First-principles data

4H-SiC (P63mc) with Ga on 1.56% of the C sites (7.6×10²⁰ cm⁻³) (periodic array of neutral dopants, site beside 4 Si (hexagonal), at the undoped r2SCAN lattice, site symmetry 3m, no spin-orbit coupling) was studied in TASK on r²SCAN geometries (remark: not checked against measurements; another form is close in energy, and other methods may prefer it), where its calculated mean energy of the lowest minority-spin impurity band in the gap (above the valence band edge) equals 0.92 eV, its calculated bottom of the lowest minority-spin impurity band in the gap (above the valence band edge) equals 0.88 eV, its calculated top of the lowest minority-spin impurity band in the gap (above the valence band edge) equals 0.94 eV, its filling of the lowest minority-spin impurity band in the gap equals 100 %, its share on Ga of the lowest minority-spin impurity band in the gap equals 30 % and its share on Ga's neighbors of the lowest minority-spin impurity band in the gap equals 25 %.

Within HSE06 on r²SCAN geometries, 4H-SiC:N (P63mc, [N] = 3.0×10²¹ cm⁻³, 6.25% of Si sites) (neutral dopants periodically arranged on quasi-cubic sites (4 C neighbors, Cs symmetry), undoped lattice constants from r2SCAN, SOC omitted) (remark: not checked against measurements; another form is close in energy, and other methods may prefer it; the valence band edge is ill-defined) is found to have a calculated mean energy of the lowest minority-spin impurity band in the gap (above the valence band edge) of 0.31 eV, a calculated bottom of the lowest minority-spin impurity band in the gap (above the valence band edge) of -0.28 eV, a calculated top of the lowest minority-spin impurity band in the gap (above the valence band edge) of 0.84 eV, a filling of the lowest minority-spin impurity band in the gap of 100 %, a share on N of the lowest minority-spin impurity band in the gap of 14 % and a share on N's neighbors of the lowest minority-spin impurity band in the gap of 39 %.

Within TASK on r²SCAN geometries, 4H-SiC (P63mc) with Al on 6.25% of the C sites (3.0×10²¹ cm⁻³) (periodic array of neutral dopants, site beside 4 Si (hexagonal), at the undoped r2SCAN lattice, site symmetry 3m, no spin-orbit coupling) (remark: not checked against measurements; another form is close in energy, and other methods may prefer it) is found to have a calculated mean energy of the lowest minority-spin impurity band in the gap (above the valence band edge) of 0.62 eV, a calculated bottom of the lowest minority-spin impurity band in the gap (above the valence band edge) of -0.06 eV, a calculated top of the lowest minority-spin impurity band in the gap (above the valence band edge) of 1.18 eV, a filling of the lowest minority-spin impurity band in the gap of 100 %, a share on Al of the lowest minority-spin impurity band in the gap of 20 % and a share on Al's neighbors of the lowest minority-spin impurity band in the gap of 35 %.

Within HSE06 on r²SCAN geometries, In-doped 3C-SiC (F-43m) with 3.12% of the C sites substituted (1.5×10²¹ cm⁻³) (without spin-orbit coupling, periodic arrangement of neutral dopant atoms, undoped bulk r2SCAN cell dimensions) (remark: not checked against measurements) is found to have a calculated mean energy of the lowest minority-spin impurity band in the gap (above the valence band edge) of 1.67 eV, a calculated bottom of the lowest minority-spin impurity band in the gap (above the valence band edge) of 1.67 eV, a calculated top of the lowest minority-spin impurity band in the gap (above the valence band edge) of 2.26 eV, a filling of the lowest minority-spin impurity band in the gap of 100 %, a share on In of the lowest minority-spin impurity band in the gap of 32 % and a share on In's neighbors of the lowest minority-spin impurity band in the gap of 28 %.

Within HSE06 on r²SCAN geometries, the P63mc phase of GaN incorporating 1.2×10²¹ Ge atoms per cm³ in place of 2.78% of its N atoms (without spin-orbit coupling, periodic arrangement of neutral dopant atoms, undoped bulk r2SCAN cell dimensions) (remark: not checked against measurements) is found to have a calculated mean energy of the lowest minority-spin impurity band in the gap (above the valence band edge) of 1.05 eV, a calculated bottom of the lowest minority-spin impurity band in the gap (above the valence band edge) of 0.98 eV, a calculated top of the lowest minority-spin impurity band in the gap (above the valence band edge) of 1.08 eV, a filling of the lowest minority-spin impurity band in the gap of 100 %, a share on Ge of the lowest minority-spin impurity band in the gap of 30 % and a share on Ge's neighbors of the lowest minority-spin impurity band in the gap of 25 %.

4H-SiC:Sb (P63mc, [Sb] = 3.0×10²¹ cm⁻³, 6.25% of C sites) (neutral dopant in a periodic supercell, hexagonal site with 4 Si neighbors, undoped r2SCAN lattice parameters, 3m site symmetry, without SOC) was studied in HSE06 on r²SCAN geometries (remark: not checked against measurements; another form is close in energy, and other methods may prefer it; the valence band edge is ill-defined), where its calculated mean energy of the lowest minority-spin impurity band in the gap (above the valence band edge) equals 0.24 eV, its calculated bottom of the lowest minority-spin impurity band in the gap (above the valence band edge) equals -0.22 eV, its calculated top of the lowest minority-spin impurity band in the gap (above the valence band edge) equals 1.81 eV, its filling of the lowest minority-spin impurity band in the gap equals 100 %, its share on Sb of the lowest minority-spin impurity band in the gap equals 36 % and its share on Sb's neighbors of the lowest minority-spin impurity band in the gap equals 17 %.

Within DFT (r2SCAN), Al-doped 3C-SiC (F-43m) with 3.12% of the C sites substituted (1.5×10²¹ cm⁻³) (without spin-orbit coupling, periodic arrangement of neutral dopant atoms, undoped bulk r2SCAN cell dimensions) (remark: not checked against measurements; the valence band edge is ill-defined) is found to have a calculated mean energy of the lowest minority-spin impurity band in the gap (above the valence band edge) of 1.00 eV, a calculated bottom of the lowest minority-spin impurity band in the gap (above the valence band edge) of 0.86 eV, a calculated top of the lowest minority-spin impurity band in the gap (above the valence band edge) of 1.49 eV, a filling of the lowest minority-spin impurity band in the gap of 96 %, a share on Al of the lowest minority-spin impurity band in the gap of 20 % and a share on Al's neighbors of the lowest minority-spin impurity band in the gap of 33 %.

Within HSE06 on r²SCAN geometries, the P63mc phase of GaN incorporating 1.2×10²¹ Si atoms per cm³ in place of 2.78% of its N atoms (without spin-orbit coupling, periodic arrangement of neutral dopant atoms, undoped bulk r2SCAN cell dimensions) (remark: not checked against measurements; the valence band edge is ill-defined) is found to have a calculated mean energy of the lowest minority-spin impurity band in the gap (above the valence band edge) of 0.83 eV, a calculated bottom of the lowest minority-spin impurity band in the gap (above the valence band edge) of 0.75 eV, a calculated top of the lowest minority-spin impurity band in the gap (above the valence band edge) of 0.86 eV, a filling of the lowest minority-spin impurity band in the gap of 100 %, a share on Si of the lowest minority-spin impurity band in the gap of 23 % and a share on Si's neighbors of the lowest minority-spin impurity band in the gap of 28 %.